SCAN+rVV10 run on cubic LiTiIrSn in F4̄3m finished: median energy of optical transitions = 3.512 eV
DFT (PBEsol) run on InBiS₂, (100) slab, ~12 Å thick, indexed on the ordered crystal's axes, outermost S replaced by O finished: theoretical E_g = 0.0 eV
r2SCAN meta-GGA run on orthorhombic Ti₃MoRh in Cmcm, (001) facet, 8.8 Å thick film finished: surface formation energy = 2.2 J/m^2
DFT (PBEsol) run on monoclinic HfNbTi₂C₄ in Cm, (010) facet, 6.3 Å thick film finished: workfunction = 3.6 eV
DFT (PBEsol) run on triclinic La₁₈Ir₃CoNi₂ in P1̄ finished: E_form = -0.2 eV atom⁻¹
HSE06+D3(BJ) run on orthorhombic ZrSnSSe₃ in Pmn2₁ finished: theoretical direct band gap = 0.944 eV
r2SCAN meta-GGA run on triclinic Y₈ZnAl₂ in P1̄, La_Y (next to 2 Al, 10 Y and 1 Zn), 1 out of 24 finished: cell parameter a = 5.087 Å, cell length b = 6.753 Å, c-axis length = 9.610 Å, average nearest-neighbor distance at the 13-coordinate dopant site = 3.569 Å, volume change per atom = 0.551 %
r2SCAN meta-GGA run on Fe3Ir8, (100) film, about 8 Å thick ({510} on the underlying cubic axes) (remark: doubtful) finished: workfunction = 5.0 eV